OH- and NH-covered beta-phase Si3N4(0001) (6.0 and 6.0 per nm², respectively), N atom (in C8H25HfN4; bonded to H, 2 C and Hf; donating an H bond to O) of reacted Hf(NMe2)4 (turned into C8H25HfN4 (with H from the slab, on O)), at a coverage of 0.67/nm² by PBEsol ΔSCF on r²SCAN+rVV10 geometries (remark: its lab check passed, but had no case like this; the surface is metastable, as it has a lower form; other products may be lower) → core-level N 1s binding energy (from the vacuum level of the adsorbate-free surface, calibrated to one measured line) 405.77 eV, core-level N 1s binding-energy shift (relative to the substrate's own line) 2.86 eV
α-cristobalite SiO2(101) with 4.9 single silanols per nm², N atom (in C4H11NSi; bonded to 2 C and Si; accepting an H bond from O) of the adsorbed product of the step O-SiMe2(NMe2)* + H → O-SiMe2(NMeCH2)* + H2 (earlier: SiMe2(NMe2)2 binds at O-H and loses NMe2 as HNMe2), coverage 0.61 per nm² by HSE06 ΔSCF on r²SCAN+rVV10 geometries (remark: its lab check passed, but had no case like this; the product may have lower forms) → core-level N 1s binding energy (from the vacuum level of the adsorbate-free surface, calibrated to one measured line) 404.82 eV